DFT results

## formation of cyclo[C(C)CCCCHCH]* and H* from cyclo[C(CH)CCCCHCH]* on the Ru(10-15) facet
harmonic transition-state theory on r2SCAN+rVV10//rev-vdW-DF2 results
remark: the same calculation in rev-vdW-DF2 missed its lab check on barriers
log10 kf(200 °C) in s⁻¹: 6.5
log10 kf(300 °C) in s⁻¹: 7.7
log10 kf(400 °C) in s⁻¹: 8.6
log10 of the reverse reaction rate per site in s⁻¹ at unit coverages and 300 °C: 5.4